VNiAl [Cmcm]
functional: DFT (r2SCAN)
ratio of absorption cross-section to particle volume for a small sphere suspended in water at wavelengths of 400 to 700 nm: 13 μm²/μm³
ratio of absorption cross-section to particle volume for a small sphere suspended in water at wavelengths of 700 to 1350 nm: 5.0 μm²/μm³

Au2Y3Zn9 [Immm, #71]
functional: DFT (r2SCAN)
ratio of absorption cross-section to particle volume for a small sphere suspended in water at wavelengths of 400 to 700 nm: 19 μm²/μm³
ratio of absorption cross-section to particle volume for a small sphere suspended in water at wavelengths of 700 to 1350 nm: 4.2 μm²/μm³

body-centered cubic lanthanum metal
functional: DFT (r2SCAN)
ratio of absorption cross-section to particle volume for a small sphere suspended in water at wavelengths of 400 to 700 nm: 14 μm²/μm³
ratio of absorption cross-section to particle volume for a small sphere suspended in water at wavelengths of 700 to 1350 nm: 4.3 μm²/μm³

Ba2Pd3AuSn4 [P-4m2]
functional: DFT (r2SCAN)
ratio of absorption cross-section to particle volume for a small sphere suspended in water at wavelengths of 400 to 700 nm: 33 μm²/μm³
ratio of absorption cross-section to particle volume for a small sphere suspended in water at wavelengths of 700 to 1350 nm: 5.6 μm²/μm³

Zn2InAl [R-3m]
functional: DFT (r2SCAN)
ratio of absorption cross-section to particle volume for a small sphere suspended in water at wavelengths of 400 to 700 nm: 3.8 μm²/μm³
ratio of absorption cross-section to particle volume for a small sphere suspended in water at wavelengths of 700 to 1350 nm: 1.9 μm²/μm³

IrMoRhRu [Pmmm, #47]
functional: DFT (r2SCAN)
ratio of absorption cross-section to particle volume for a small sphere suspended in water at wavelengths of 400 to 700 nm: 6.3 μm²/μm³
ratio of absorption cross-section to particle volume for a small sphere suspended in water at wavelengths of 700 to 1350 nm: 2.1 μm²/μm³

CaIrGeSi2 [I4mm]
functional: DFT (r2SCAN)
ratio of absorption cross-section to particle volume for a small sphere suspended in water at wavelengths of 400 to 700 nm: 17 μm²/μm³
ratio of absorption cross-section to particle volume for a small sphere suspended in water at wavelengths of 700 to 1350 nm: 5.2 μm²/μm³

Ag2BaSrZn2 [P-3m1, #164]
functional: DFT (r2SCAN)
ratio of absorption cross-section to particle volume for a small sphere suspended in water at wavelengths of 400 to 700 nm: 29 μm²/μm³
ratio of absorption cross-section to particle volume for a small sphere suspended in water at wavelengths of 700 to 1350 nm: 6.4 μm²/μm³

Au3PdTi8 [P4/mmm, #123]
functional: DFT (r2SCAN)
ratio of absorption cross-section to particle volume for a small sphere suspended in water at wavelengths of 400 to 700 nm: 15 μm²/μm³
ratio of absorption cross-section to particle volume for a small sphere suspended in water at wavelengths of 700 to 1350 nm: 3.9 μm²/μm³

AlInLa2Ni4 [P-3m1, #164]
functional: DFT (r2SCAN)
ratio of absorption cross-section to particle volume for a small sphere suspended in water at wavelengths of 400 to 700 nm: 20 μm²/μm³
ratio of absorption cross-section to particle volume for a small sphere suspended in water at wavelengths of 700 to 1350 nm: 6.3 μm²/μm³

InMgRh [P4_2/mmc, #131]
functional: DFT (r2SCAN)
ratio of absorption cross-section to particle volume for a small sphere suspended in water at wavelengths of 400 to 700 nm: 31 μm²/μm³
ratio of absorption cross-section to particle volume for a small sphere suspended in water at wavelengths of 700 to 1350 nm: 6.8 μm²/μm³

CaCu [Cmcm, #63]
functional: DFT (r2SCAN)
ratio of absorption cross-section to particle volume for a small sphere suspended in water at wavelengths of 400 to 700 nm: 38 μm²/μm³
ratio of absorption cross-section to particle volume for a small sphere suspended in water at wavelengths of 700 to 1350 nm: 6.3 μm²/μm³

AgRh4Sc5 [P4/mmm, #123]
functional: DFT (r2SCAN)
ratio of absorption cross-section to particle volume for a small sphere suspended in water at wavelengths of 400 to 700 nm: 24 μm²/μm³
ratio of absorption cross-section to particle volume for a small sphere suspended in water at wavelengths of 700 to 1350 nm: 5.8 μm²/μm³

IrMgSb [F-43m, #216]
functional: DFT (r2SCAN)
ratio of absorption cross-section to particle volume for a small sphere suspended in water at wavelengths of 400 to 700 nm: 30 μm²/μm³
ratio of absorption cross-section to particle volume for a small sphere suspended in water at wavelengths of 700 to 1350 nm: 6.8 μm²/μm³

CuGa2Li4Ni [P-4m2, #115]
functional: DFT (r2SCAN)
ratio of absorption cross-section to particle volume for a small sphere suspended in water at wavelengths of 400 to 700 nm: 32 μm²/μm³
ratio of absorption cross-section to particle volume for a small sphere suspended in water at wavelengths of 700 to 1350 nm: 2.8 μm²/μm³

LaPd4Sn12 [Im-3, #204]
functional: DFT (r2SCAN)
ratio of absorption cross-section to particle volume for a small sphere suspended in water at wavelengths of 400 to 700 nm: 12 μm²/μm³
ratio of absorption cross-section to particle volume for a small sphere suspended in water at wavelengths of 700 to 1350 nm: 3.8 μm²/μm³

Mo8ScW2 [C2/m, #12]
functional: DFT (r2SCAN)
ratio of absorption cross-section to particle volume for a small sphere suspended in water at wavelengths of 400 to 700 nm: 9.8 μm²/μm³
ratio of absorption cross-section to particle volume for a small sphere suspended in water at wavelengths of 700 to 1350 nm: 3.5 μm²/μm³

IrPd2Ru [R3m, #160]
functional: DFT (r2SCAN)
ratio of absorption cross-section to particle volume for a small sphere suspended in water at wavelengths of 400 to 700 nm: 8.7 μm²/μm³
ratio of absorption cross-section to particle volume for a small sphere suspended in water at wavelengths of 700 to 1350 nm: 2.4 μm²/μm³

NiPdZn2 [P4/mmm]
functional: DFT (r2SCAN)
ratio of absorption cross-section to particle volume for a small sphere suspended in water at wavelengths of 400 to 700 nm: 23 μm²/μm³
ratio of absorption cross-section to particle volume for a small sphere suspended in water at wavelengths of 700 to 1350 nm: 5.4 μm²/μm³

Ge2Mg3Ru3Si [P-62m, #189]
functional: DFT (r2SCAN)
ratio of absorption cross-section to particle volume for a small sphere suspended in water at wavelengths of 400 to 700 nm: 11 μm²/μm³
ratio of absorption cross-section to particle volume for a small sphere suspended in water at wavelengths of 700 to 1350 nm: 6.1 μm²/μm³

TlPdSe [C2/m]
functional: r²SCAN+rVV10
ratio of absorption cross-section to particle volume for a small sphere suspended in water at wavelengths of 400 to 700 nm: 15 μm²/μm³
ratio of absorption cross-section to particle volume for a small sphere suspended in water at wavelengths of 700 to 1350 nm: 3.6 μm²/μm³

CaNiSb [I4_1md, #109]
functional: DFT (r2SCAN)
ratio of absorption cross-section to particle volume for a small sphere suspended in water at wavelengths of 400 to 700 nm: 31 μm²/μm³
ratio of absorption cross-section to particle volume for a small sphere suspended in water at wavelengths of 700 to 1350 nm: 7.9 μm²/μm³

GaTa3 [I-4, #82]
functional: DFT (r2SCAN)
ratio of absorption cross-section to particle volume for a small sphere suspended in water at wavelengths of 400 to 700 nm: 13 μm²/μm³
ratio of absorption cross-section to particle volume for a small sphere suspended in water at wavelengths of 700 to 1350 nm: 4.3 μm²/μm³

PtAg4Au [C2/m]
functional: DFT (r2SCAN)
ratio of absorption cross-section to particle volume for a small sphere suspended in water at wavelengths of 400 to 700 nm: 25 μm²/μm³
ratio of absorption cross-section to particle volume for a small sphere suspended in water at wavelengths of 700 to 1350 nm: 4.4 μm²/μm³